Calculated properties

According to WC, the point defect Zn(Sn)× (4-fold site) in Sr2Rh4ZnSn3 (P-4m2, no. 115) (30-atom cell, from the pure elements) (remark: doubtful: it includes the strain energy of another functional's geometry) has a defect formation energy of 0.70 eV.

According to r²SCAN+SOC, the point defect Va(W)× (15-fold site) in V8W5 (R-3m, no. 166) (52-atom cell, V-rich) (remark: doubtful: it includes the strain energy of another functional's geometry) has a defect formation energy of 5.29 eV.